Simulation summary

At the ωB97M-V/SMD//B3LYP-D4 with no outer waters level, 1:1 complex formation in water (ReO₂F₃(HF) + HF ⇄ ReOF₅(H₂O)) (remark: not checked against measurements, and ωB97M-V/SMD's mean absolute error on binding constants is 8.1 log units) shows a log10 of the equilibrium constant at 25 °C of -14.5 and a standard Gibbs energy of reaction at 25 °C of 82.8 kJ/mol.

At the DLPNO-CCSD(T)/CBS//B3LYP-D4 plus ωB97M-V/SMD solvation with no outer waters level, the aqueous speciation reaction [NbO(OH)₃(H₂O)₂] + HF = [NbOF(OH)₂(H₂O)₂] + H₂O (remark: not checked against measurements, and ωB97M-V/SMD's mean absolute error on binding constants is 8.1 log units) shows a log10 of the equilibrium constant at 25 °C of 9.3.

At the r2SCAN-D4/SMD//B3LYP-D4 with 12 explicit outer waters level, the aqueous equilibrium [Ge(OH)4] + C3H4O4 ⇌ [Ge(C3H3O4)(OH)3(H2O)] (ligand, in any protonation state: malonate) (remark: not checked against measurements, and ωB97M-V/SMD's mean absolute error on binding constants is 1.8 log units) shows a log10 of the equilibrium constant at 25 °C of -0.5.

According to ωB97M-V/SMD//B3LYP-D4 with no outer waters and a literature proton hydration energy, the aqueous equilibrium [TeCl(OH)3(H2O)2] + Cl⁻ + H⁺ ⇌ [TeCl2(OH)2(H2O)] + 2 H2O (remark: not checked against measurements, and ωB97M-V/SMD's mean absolute error on binding constants is 8.1 log units) has a log10 of the equilibrium constant at 25 °C of 4.8 and a standard Gibbs energy of reaction at 25 °C of -27.6 kJ/mol.

At the ωB97M-V/SMD//B3LYP-D4 with 12 explicit outer waters plus a DLPNO-CCSD(T) correction found without them level, the reaction [Ge(OH)₆]²⁻ + HF ⇌ [GeF(OH)₅]²⁻ + H₂O in aqueous solution (remark: not checked against measurements, and ωB97M-V/SMD's mean absolute error on binding constants is 1.8 log units) shows a log10 of the equilibrium constant at 25 °C of 5.7.

According to r2SCAN-D4/SMD//B3LYP-D4 with no outer waters, the aqueous speciation reaction [RuF₃(OH)(H₂O)₂] + HF = [RuF₄(H₂O)₂] + H₂O (remark: not checked against measurements, and ωB97M-V/SMD's mean absolute error on binding constants is 8.1 log units) has a log10 of the equilibrium constant at 25 °C of 1.3.

At the DLPNO-CCSD(T)/CBS//B3LYP-D4 plus ωB97M-V/SMD solvation with no outer waters level, the aqueous equilibrium [MoO3(OH)]⁻ + C6H5NO2 ⇌ [MoO3(C6H4NO2)(H2O)]⁻ (ligand, in any protonation state: picolinate) (remark: not checked against measurements, and ωB97M-V/SMD's mean absolute error on binding constants is 8.1 log units) shows a log10 of the equilibrium constant at 25 °C of 3.4.

At the LC-ωPBE-D3(BJ)/SMD//B3LYP-D4 with no outer waters level, [Ge(OH)₆]²⁻(aq) + C₆H₆O₂(aq) ⇌ [Ge(C₆H₄O₂)(OH)₄]²⁻(aq) + 2 H₂O (ligand, in any protonation state: catecholate) (remark: not checked against measurements, and ωB97M-V/SMD's mean absolute error on binding constants is 8.1 log units) shows a log10 of the equilibrium constant at 25 °C of 13.7.

According to r2SCAN-D4/SMD//B3LYP-D4 with no outer waters and a literature proton hydration energy, the proton-assisted ligand exchange of aqueous [MoCl(OH)₃(H₂O)₂] with Cl⁻ ([MoCl(OH)₃(H₂O)₂] + Cl⁻ + H⁺ ⇌ [MoOCl₂(H₂O)₃] + H₂O) (remark: not checked against measurements, and ωB97M-V/SMD's mean absolute error on binding constants is 8.1 log units) has a log10 of the equilibrium constant at 25 °C of 3.1.

At the ωB97M-V/SMD//B3LYP-D4 with no outer waters level, the aqueous speciation reaction [TiO(HPO₄)(H₂O)₄] + H₃PO₄ = [TiO(H₂PO₄)₂(H₂O)₃] + H₂O (ligand, in any protonation state: phosphate) (remark: not checked against measurements, and ωB97M-V/SMD's mean absolute error on binding constants is 8.1 log units) shows a log10 of the equilibrium constant at 25 °C of 9.6 and a standard Gibbs energy of reaction at 25 °C of -55.0 kJ/mol.

At the ωB97M-V/SMD//B3LYP-D4 with 12 explicit outer waters level, the aqueous equilibrium [TiO(OH)4]²⁻ + Cl⁻ + H⁺ ⇌ [TiO2Cl(OH)]²⁻ + 2 H2O (remark: not checked against measurements, and ωB97M-V/SMD's mean absolute error on binding constants is 1.8 log units) shows a log10 of the equilibrium constant at 25 °C of 0.2 and a standard Gibbs energy of reaction at 25 °C of -0.9 kJ/mol.

At the r2SCAN-D4/SMD//B3LYP-D4 with 12 explicit outer waters level, the aqueous ligand substitution [TeOF₄(OH)]⁻ + HF → [TeOF₅]⁻ + H₂O (remark: not checked against measurements, and ωB97M-V/SMD's mean absolute error on binding constants is 1.8 log units) shows a log10 of the equilibrium constant at 25 °C of -5.1.